DFT results

We ran r2SCAN on InCr3S5 [#12] and found that its average net Bader charge per In atom is 0.74 e, its average net Bader charge per Cr atom is 1.39 e and its average net Bader charge per S atom is -0.98 e.